Simulation summary

GLLB-SC run on tetragonal BaWO4 (space group I41/amd) finished: calculated bandgap energy = 7.26 eV
DFT (LDA) run on WAl (space group P-6m2) finished: calculated bandgap energy = 0.00 eV